Mn15Ni16Pd [Fm-3m] | DFT (r2SCAN) | compression modulus: 157 GPa
Y₄MgS₂ [#63] | DFT (PBEsol) | density: 4.27 g/cc | E_hull (compound itself excluded from the hull): 34 meV per atom | DOS at the Fermi level: 0.81 per eV per atom
CuAu-ordered GaAlAs₂(100) slab [#115], against: water | r2SCAN+rVV10 | ionisation potential from a semi-local functional: 5.38 eV | semi-local DFT electron affinity (EA): 3.90 eV
CsYZnTe₃ [#63] | HSE06+D3 | formation energy per atom: -1.30 eV atom⁻¹